Computed values

Calculations on MoNi5 (P-62m, no. 189) with EAM (force field) yield a bulk modulus of 151 GPa.